Calculated properties

* Cs₃NaOs₂O₉ [P6₃/mmc, hexagonal]: r2SCAN shifted to the HSE06 gap direct absorption at 589 nm 5.8 per μm
* RhPt₂Zn₈ [Immm, orthorhombic]: r²SCAN field gradient's asymmetry (Rh) 0.00, field gradient Vzz (Pt) 13.9 ×10²¹ V/m², field gradient's asymmetry (Pt) 0.13
* Sc₅Fe₂Au [I4/mcm, tetragonal], 197Au Mössbauer resonance: r²SCAN quadrupole splitting (Au) 0.42 mm/s, field gradient Vzz (Au) 3.97 ×10²¹ V/m², field gradient's asymmetry (Au) 0.00
* BiMnO₃ [Pnma, orthorhombic]: r2SCAN+U nearest neighbours (Mn–O) 1.93 Å, nearest neighbours (Bi–O) 2.31 Å
* NiAuAl₂ [P4/mmm, tetragonal]: r²SCAN field gradient Vzz (Au) -0.38 ×10²¹ V/m², field gradient's asymmetry (Au) 0.00
* PtCr₂Te₆ [P-31m, trigonal]: r2SCAN with spin–orbit coupling orbital moments (spins along c, Pt) 0.011 μB, orbital moments (spins along c, Cr) 0.008 μB, orbital moments (spins along c, Te) 0.016 μB, orbital moments (spins along [1 −1 0], Pt) 0.003 μB, orbital moments (spins along [1 −1 0], Cr) 0.001 μB, orbital moments (spins along [1 −1 0], Te) 0.015 μB
* Ca₂YAu₂ [P4/mbm, tetragonal], 197Au Mössbauer resonance: r²SCAN quadrupole splitting (Au) -0.97 mm/s, field gradient Vzz (Au) -8.48 ×10²¹ V/m², field gradient's asymmetry (Au) 0.69
* HfPdPt₂ [P4/mmm, tetragonal]: r²SCAN field gradient Vzz (Hf) -4.40 ×10²¹ V/m², quadrupole coupling size (Hf) 358 MHz, highest NQR line (Hf) 76.8 MHz
* Hf₂FeCoIr₂In₂ [P-4m2, tetragonal]: r²SCAN electrons per atom (filled shells, Ir 5d) 8.0, band centre from the Fermi level (filled shells, Ir 5d) -2.96 eV, electrons per atom (filled shells, In 5s) 1.1, band centre from the Fermi level (filled shells, In 5s) -6.96 eV, electrons per atom (filled shells, In 5p) 2.5, band centre from the Fermi level (filled shells, In 5p) -3.54 eV
* Li₇TaO₆ [R3, rhombohedral], tungsten dopant on a tantalum site (W_Ta): r2SCAN with HSE06 band edges zero phonon line (hole capture at charge 0) 4.02 eV
* Cs₃Lu₂Cl₉ [R-3c, rhombohedral]: r2SCAN+rVV10 and r2SCAN hole Frohlich coupling 7.63
* AuSn5Te4 [I4/mmm], 197Au Mössbauer spectrum: r2SCAN+rVV10 quadrupole splitting (Au) -1.08 mm/s, field gradient Vzz (Au) -10.2 ×10²¹ V/m², field gradient's asymmetry (Au) 0.00
* Ag2W2O7 [P-1], F on O's site, site 2i at 0.17 0.51 0.7, in equilibrium with the phases into which the crystal would decompose: r2SCAN with HSE06 band edges (remark: further charges may be stable) formation energy with Fermi level in mid gap 0.65 eV
* Pt₂MnAl [I4/mmm, tetragonal]: r²SCAN field gradient Vzz (Pt) -10.7 ×10²¹ V/m², field gradient's asymmetry (Pt) 0.23
* Na₂LiCeI₆ [R3, rhombohedral]: r2SCAN+U calculated band gap with spin-orbit coupling 2.03 eV
* LiMoCl₆ [P1, triclinic]: r2SCAN+U+rVV10 magnetic moment 0.12 μB/atom